When Pb substituting for Bi in a sheet of BiSbTe3 (1 in 4) is calculated with r2SCAN, the work function is 5.21 eV.

When Cd2AsBr(11-20) surface in P3m1 (4.2 Å film) is calculated with PBEsol, the mean distance to the nearest neighbour is 2.644 Å, the distance between the film's outermost nuclei is 2.702 Å and the shortest distance between two atoms is 2.624 Å.

We ran PBE on a substitutional Ag impurity at the Pb site (Ag_Pb) (site 3 of 3) in Pb5SnSe6 in P2/m (1 in 10) and found that its substitution energy is 1.40 eV.

When the neutral Ta vacancy (V_Ta) in TiSi2TaC4 in P3m1 (32-atom cell, from the pure elements) is calculated with SevenNet-0 (machine-learned potential), the defect formation energy is 5.73 eV.